Computed values

PET-OMat-S (machine-learned potential) predicts that ZrAuIn (space group F-43m) (-0.75% biaxial strain in the (111) plane) has a strain-induced change in total energy of 1.499 meV per atom and a mean biaxial stress (tension positive) of -1.437 GPa.

r2SCAN meta-GGA predicts that CaTi2Ir2 (space group I4/mmm) has a crystallographic density Dx of 8.913 g/cc, a nearest-neighbor distance averaged over all atoms of 2.685 angstrom, a lattice constant a of 4.232 angstrom, a c of 10.82 angstrom and a mean distance between the titanium site and the 4 closest atoms of 2.541 angstrom.

rVV10 predicts that TiSTe (space group P63mc) has an elastic stiffness constant C33 of 44.52 GPa, an elastic stiffness constant C44 of 8.89 GPa and a νH of 0.271.

HSE06 hybrid DFT gives Ca4GeP (space group P4/mmm) an electronic density of states near the Fermi level (within about 0.4 eV) of 0.332 states/eV per atom.

MACE-MPA-0 (machine-learned potential) gives YNbSe4 (space group C2/c) a bulk elastic modulus of 48 GPa.

LAK predicts that CsMg4P2As (space group P4/mmm) has an average electron effective mass of 0.37 mₑ.

PET-OMat-S (machine-learned potential) gives ZrTiZn (space group I4mm) a GH of 45.79 GPa, a polycrystalline Young's modulus (Hill) of 118.7 GPa, an elastic stiffness constant C11 of 146.8 GPa, an elastic stiffness constant C12 of 62.25 GPa, an elastic stiffness constant C13 of 82.13 GPa and an elastic stiffness constant C33 of 127.9 GPa.

PET-OMAD-S (machine-learned potential) predicts that NiPtSi4 (space group P4/mmm) has a mixing enthalpy with respect to Fm-3m NiSi2 and Fm-3m PtSi2 of 18.41 meV per atom.

r2SCAN meta-GGA gives CoMn3B2 (space group Fmm2) an enthalpy of formation of -0.25 eV per atom.

GGA-PBEsol predicts that lithium aluminum disulfide (space group I-42d) (remark: without LO-TO splitting) has a highest phonon wavenumber at q = 0 (without LO–TO splitting) of 436 cm^-1.

GAM predicts that Rb4SSe (space group P4/mmm) (-0.5% biaxial strain in the (001) plane) (remark: without LO-TO splitting) has a highest phonon wavenumber at q = 0 (without LO–TO splitting) of 152 cm^-1.

r2SCAN+rVV10 predicts that Ti2ZrVGe2 (space group P-4m2) (-1% biaxial strain in the (001) plane) has an electronic density of states near the Fermi level (within about 0.2 eV) of 0.832 states/eV per atom.

HISS gives Ta3Mn3Ir3Al2Tl (space group Imm2) (-0.75% biaxial strain in the (001) plane) a cell volume per atom of 14.4 Å^3/atom.

TM predicts that MgHfPtZn (space group F-43m) (+1.5% biaxial strain in the (001) plane) has an electronic density of states near the Fermi level (within about 0.2 eV) of 0.441 states/eV per atom, an average vF of 4.198 10⁵ m/s, a strain-induced change in total energy of 2.728 meV per atom and a mean biaxial stress (tension positive) of 1.948 GPa.

DFT-LDA predicts that TiVGe (space group I4/mmm) (+0.5% uniaxial strain along [100]) has an electronic density of states near the Fermi level (within about 0.2 eV) of 0.599 states/eV per atom.

GGA-PBEsol predicts that B1 table salt has a static k value of 6.0. In the lab, it shows a static permittivity of 5.9 (rocksalt, at 1 kHz).